Simulation summary

At the Eliashberg theory (on r2SCAN's linear response, with PBEsol's spin-orbit correction) level, HfNbC2 [R-3m] shows a coherence length without defects in r2SCAN, with any correction for spin-orbit coupling of 101 nm, a product of λ and the phonons' mean square energy in r2SCAN, with any correction for spin-orbit coupling of 1277 meV² and a logarithmic mean energy of the phonons that couple in r2SCAN, with any correction for spin-orbit coupling of 30.8 meV.

At the Eliashberg theory (on r2SCAN's linear response, with PBEsol's spin-orbit correction) level, β-Sn [I41/amd] shows a coherence length without defects in r2SCAN, with any correction for spin-orbit coupling of 291 nm, a product of λ and the phonons' mean square energy in r2SCAN, with any correction for spin-orbit coupling of 82 meV² and a logarithmic mean energy of the phonons that couple in r2SCAN, with any correction for spin-orbit coupling of 8.7 meV.

At the Eliashberg theory (on r2SCAN's linear response, with PBEsol's spin-orbit correction) level, HfTa2N [P4/nmm] shows a coherence length without defects in r2SCAN, with any correction for spin-orbit coupling of 167 nm, a product of λ and the phonons' mean square energy in r2SCAN, with any correction for spin-orbit coupling of 272 meV² and a logarithmic mean energy of the phonons that couple in r2SCAN, with any correction for spin-orbit coupling of 14.2 meV.

At the Eliashberg theory (on r2SCAN's linear response, with PBEsol's spin-orbit correction) level, HfTi2N3 [Immm] shows a coherence length without defects in r2SCAN, with any correction for spin-orbit coupling of 46 nm, a product of λ and the phonons' mean square energy in r2SCAN, with any correction for spin-orbit coupling of 1054 meV² and a logarithmic mean energy of the phonons that couple in r2SCAN, with any correction for spin-orbit coupling of 26.6 meV.